Computed values

- RbPCl4 in #12: HSE06 hybrid DFT calculated bandgap in the monolayer limit 4.49 eV
- TlSb3F18 in #147: HSE06 hybrid DFT calculated bandgap in the monolayer limit 4.94 eV